DFT results

With r²SCAN, we obtain for tetragonal WPd$_{3}$Cu$_{2}$ (#123) (biaxial ε$_{∥}$ = -1%, (001) plane) an a of 2.747 angstrom, a c of 10.96 angstrom, a D$_{calc}$ of 12.66 g/cm^3, an average nearest-neighbor distance ⟨d$_{NN}$⟩ of 2.642 angstrom, a d$_{min}$(Pd–first shell) of 2.601 angstrom and a first-shell Pd bond distance (max.) of 2.747 angstrom.

Calculations on rhombohedral PbSrSTe (#160) with WC yield a conduction-band effective mass of 0.20 m0.

Calculations on orthorhombic Ni$_{3}$Fe (#59) (biaxial ε$_{∥}$ = -1%, (001) plane) with GAM yield a magnetic moment per atom of 1.20 Bohr magnetons per atom. Experimentally, unstrained Ni3Fe (Cu3Au type, Pm-3m) has a saturation moment per atom of 1.2 μB (ordered, approximate).

Calculations on Hf3TaSiGe (C2) with optB86b-vdW yield a density of states within about 0.4 eV of the Fermi energy of 0.417 states/eV per atom.

Calculations on trigonal V$_{2}$MoSe$_{2}$Te$_{4}$ (#156) (lattice fixed to that of Nb$_{2}$MoSe$_{2}$Te$_{4}$) with r2SCAN+rVV10 yield a maximum local spin moment of 1.195 μB.

With MS0, we obtain for trigonal ordered VS$_{0.8}$Se$_{1.2}$ (#156) a density of states within about 0.4 eV of the Fermi energy of 0.605 states/eV per atom.

With vdW-DF-cx, we obtain for tetragonal YFeB (#129) (remark: doubtful: it includes the strain energy of another functional's geometry) a formation energy from the elements of -0.43 eV atom⁻¹.

Calculations on monoclinic Ni$_{5}$AuCu$_{4}$Bi$_{2}$ (#8) with GGA-PBEsol yield a density of states within about 0.4 eV of the Fermi energy of 0.621 states/eV per atom.

Calculations on monoclinic InNbO$_{4}$ (indium niobate) (#13) with r²SCAN yield a strong-absorption onset (α = 10 μm⁻¹) of 4.200 eV, a R at 589 nm of 15.63 %, an optical constant n at 589 nm of 2.308, a k (589 nm) of 0.000, an optical constant n at 193 nm of 1.944 and a k (193 nm) of 1.287.

Calculations on rhombohedral GaAl$_{3}$P$_{3}$As (#160) (lattice fixed to that of GaAl$_{3}$P$_{3}$Sb) with TPSS (remark: doubtful) yield a conduction-band effective mass of 0.17 m0.

With PBEsol+DMFT, we obtain for tetragonal CrPt$_{3}$ (#139) (lattice fixed to that of CrAu$_{3}$) a largest lasting magnetic moment of any d shell in the paramagnetic regime of 4.016 μB and an instantaneous d-shell moment (maximum over sites) of 4.161 μB.

Calculations on tetragonal Na$_{2}$InAlSe$_{4}$ (#82) with PET-OMat-S (machine-learned potential) yield a cell volume per atom of 29.4 Å3/atom.